{"formula": "Cu3PS4", "sg": "Pmn21", "case": "Se substituting for S (site 1 of 3), 1 in 16", "xc": "r²SCAN+D3(BJ)-ATM", "substitution energy [eV]": 0.57}
{"formula": "ScFeCo2Sb2", "sg": "No. 31", "case": "Fe-site Ru, 1 in every 4 substituted", "xc": "DFT (r2SCAN)", "lattice constant a [Å]": 4.210, "lattice constant b [Å]": 8.314, "lattice constant c [Å]": 5.932, "mean distance from the doped site to its 10 nearest neighbours [Å]": 2.768, "change in volume per atom [%]": 0.239}
{"formula": "monoclinic barium carbonate", "case": "C-site Ge, 1 in every 8 substituted", "xc": "GW (G0W0@HSE06)", "calculated widest gap near the Fermi level [eV]": 6.234, "calculated gap between filled and empty levels [eV]": 6.234}
{"formula": "Ta8W", "sg": "No. 139", "case": "neutral H interstitial, supercell of 27 atoms", "xc": "optPBE-vdW", "density of states within about 0.4 eV of the Fermi level [states/eV per atom]": 1.125}